Calculated properties

rev-vdW-DF2 run on clean Pt(111), ordered monolayer of the carboxylic acid C7HF5O2 (R-COOH → RCOO* + ½ H2, R = pentafluorophenyl), packing density 3.75 molecules/nm², 2 per supercell (remark: this kind of calculation missed its lab check; such tilts were far too large) finished: average tilt of the tails away from the perpendicular to the surface = 5 degrees
rev-vdW-DF2 run on clean Au(111), ordered monolayer of the carboxylic acid C12H22O2 (R-COOH → RCOO* + ½ H2, R = undec-10-enyl), packing density 5.49 molecules/nm², 2 per supercell (remark: this kind of calculation missed its lab check; such tilts were far too large; without the herringbone reconstruction) finished: average tilt of the tails away from the perpendicular to the surface = 30 degrees